Calculated properties

Calculations on CdInPSe in R3m with WC yield a calculated band gap of 0.35 eV. With r²SCAN+SOC, we obtain for GaRh in Pm-3m (same cell size and shape as CoGa) a calculated band gap of 0.00 eV. With revTPSS, we obtain for BaCaF2Br2 in P4mm a calculated band gap of 4.67 eV. With DFT-r2SCAN, we obtain for LaTlTe2 in R3m a calculated band gap of 1.39 eV. Calculations on CdN6 in C2 with DD-r²SCANH yield a calculated band gap of 4.82 eV. With HSEsol+SOC, we obtain for Sb3GaP4 in Pm a calculated band gap of 0.00 eV. With evGW@r²SCAN, we obtain for ordered Mg0.5Hg0.5C2N2S2 in I-4 a calculated band gap of 5.26 eV. Calculations on ordered CdS0.4Te0.6 in Imm2 with DFT-HSE06 yield a calculated band gap of 1.18 eV. Calculations on AlInBSb3 in Pmn21 with DFT-HSE06 yield a calculated band gap of 0.72 eV. Calculations on La2CaTe3 in P-3m1 (sheared by +3.6% between the [0001] and [1-100] axes) with WC yield a calculated band gap of 0.00 eV. With DFT-HSE06, we obtain for InYLaGe in Amm2 a calculated band gap of 0.00 eV. With TASK, we obtain for SrV2O6 in C2/m a calculated band gap of 3.10 eV. With SCAN, we obtain for BaGeSi in P-6m2 a calculated band gap of 0.00 eV. Calculations on ordered Zr0.5Ti0.5V5 in C2/m with DFT-HSE06 yield a calculated band gap of 0.00 eV. With DFT (LDA), we obtain for Cu2ZnO4 in I41/amd a calculated band gap of 0.36 eV. Calculations on Be2CdHgSe4 in I-4 with DFT-HSE06 yield a calculated band gap of 2.23 eV. With DFT-HSE06, we obtain for ordered PbS0.25Se0.5Te0.25 in R3m (+1.5% equibiaxial strain in (11-20)) a calculated band gap of 0.92 eV. With DFT-HSE06, we obtain for cadmium metaborate in Cccm (uniaxial strain ∥ [100]: +1.6%, transverse dimensions constant) a calculated band gap of 4.89 eV. Calculations on anatase-type tin dioxide in I41/amd with SCAN+rVV10 yield a calculated band gap of 2.25 eV. Experiment gives SnO2 (tetragonal, P42/mnm) a band gap of 3.6 eV. Calculations on Bi2Cs2O5 in P1 (-0.75% [100] uniaxial strain) with BEEF-vdW yield a calculated band gap of 1.52 eV. Calculations on CdBi4Sb4Se in R3m (on the lattice of CdIn4Sb4Se) with DFT-r2SCAN yield a calculated band gap of 0.00 eV. Calculations on SrSbPO6 in P312 (same cell size and shape as SrSbAsO6) with LAK yield a calculated band gap of 3.52 eV. With HSE12, we obtain for LaAg4 in I4/mmm a calculated band gap of 0.00 eV. Calculations on ordered Ba0.5Ca0.5I0.25Br1.75 in Cm with r²SCAN+rVV10 yield a calculated band gap of 4.22 eV. Calculations on HfTaIn4 in P4/mmm (+2% biaxial strain in the (001) plane) with DFT-r2SCAN yield a calculated band gap of 0.00 eV. With DD-r²SCANH, we obtain for bixbyite indium oxide in Ia-3 a calculated band gap of 3.51 eV. As measured, In2O3 (Ia-3) has a band gap of 2.8 eV (indirect). Calculations on Ge3O4 in P21/c (+1.5% uniaxial strain along [001]) with optB88-vdW yield a calculated band gap of 2.81 eV. Calculations on KSeO2F in P21/m (+0.8% uniaxial strain along [100]) with GW (G0W0@r²SCAN) yield a calculated band gap of 7.12 eV. With TM, we obtain for SrAgPdGe2 in I-4m2 a calculated band gap of 0.00 eV. With HISS+SOC, we obtain for Ga3In3P4Sb2 in P3m1 (sheared by +3% between the [11-20] and [1-100] axes) a calculated band gap of 0.00 eV. Calculations on HfCd2O4 in C2/m (+1.5% equibiaxial strain in (001)) with DFT-PBEsol yield a calculated band gap of 1.66 eV. Calculations on laitakarite (Bi4Se2S) with HISS yield a calculated band gap of 0.00 eV.